Computed values

According to rev-vdW-DF2, the surface reaction Ta(CH₃)₃Cl₂* + Al* → Ta(CH₃)₃Cl* + AlCl* on the Al-terminated Al₃Ta(110) surface (remark: this method missed its lab check; an adsorbed state has a lower form, perhaps behind a barrier; the path may rise further; only an estimate, as no saddle converged) has an E_TS − E_IS, with the reactants adsorbed separately as the initial state of 0.12 eV.